rev-vdW-DF2 run on Ni(CH3N(CH2)CH2CH2N(CH3)CH3)Cl2 surface species on the Al-terminated (10-11) facet of Ni2Al3 finished: Ni-N bond length within the adsorbate = 2.19 Å, longest Ni-Cl bond length within the adsorbate = 2.57 Å